First-principles data

* dimer-reconstructed Si(100)-(2×1) surface with each dimer atom capped by one H, etch step H2O2(g) → H2O (near the surface, with no covalent bond to it) + O (on the site's own Si and its neighbour Si), with the surface's Si-Si parted (the first reaction of H2O2 near the Si-Si back bond of (*O)(*Si)(*SiH)SiH; O inserted in one of its back bonds), 1.18 nm² supercell: HSE06-D3(BJ)//r2SCAN+rVV10 with a ωB97M-V cluster correction (remark: r2SCAN+rVV10 missed its lab check on barriers; another bond may react more easily) activation barrier (from the adsorbed state) 1.15 eV, transition-state energy (relative to the separated reactants) 0.82 eV, reverse barrier 6.75 eV, overall barrier (largest rise from any state to a later one) 1.15 eV
* amorphous SiO2 with 4.1 OH per nm², tetraisopropoxohafnium adsorbed, 1.45 nm² cell: r2SCAN+rVV10 (remark: one patch of a glass that a learned potential made; the slab has a lower form) change in the cell's dipole moment on adsorption (positive if its positive end points outward) 0.70 e Å, zero-point correction to the adsorption energy 0.03 eV, harmonic entropy of adsorption (250 °C, 1 bar) -257 J/(mol K)
* amorphous In-Ga-Zn oxide (In:Ga:Zn = 3:1:2), O atom (bonded to 1 In, 1 Ga and 1 Zn at 1.85 to 2.19 Å), defect-free, quenched sample 1: r2SCAN with semicore states (remark: such values missed their lab check; a learned potential made the glass; the sign means little, as η is near 1) quadrupole coupling C_Q of ¹⁷O 4.74 MHz
* low-density amorphous structure of InGaZnO4 at 5.24 grams per cubic centimetre, O atom (bonded to 3 In; 3.95 Å from the defect) at interstitial H (charge -1; as a hydroxyl; nearest metals Zn at 2.4 Å, Zn at 2.4 Å, Ga at 2.6 Å, In at 2.9 Å and In at 3.5 Å): r2SCAN (remark: such values missed their lab check; a learned potential made the glass; it may ionize in a larger cell; metals trap two of the electrons, and in HSE06 such forms are almost never as stable as charge +1) quadrupole coupling C_Q of ¹⁷O 4.59 MHz, field-gradient asymmetry η 0.59